Calculated properties

crystal  system  functional  remark  parent bulk phase energy with the monoclinic (P21/c) bulk set to zero [meV per cation]
a free-standing (010) film of 3 cation layers cut from polar orthorhombic (Pca21) HfO2  polar axis c, bare  one-shot HSE06 on r2SCAN+rVV10 orbitals and geometries  not checked against measurements  71.9
freestanding (001)-oriented tetragonal ZrO2 (P42/nmc) thin film with a thickness of 6 cation layers  Miller indices referred to a 3.6 × 3.6 × 5.2 Å cell, 2 H2O adsorbed per 26 Å² surface cell on each side  r2SCAN on r2SCAN+rVV10 geometries  not checked against measurements  79.8
Pca2_1 Hf0.5Zr0.5O2 (001) slab in vacuum (8 cation layers)  alternating hafnium and zirconium planes, polar c axis, oxygen replaced with fluorine in a 1:2 ratio, 2 O replaced for every 26 Å² of each face, faces designated by the polarization as cut  one-shot HSE06 on r2SCAN+rVV10 orbitals and geometries  not checked against measurements  66.7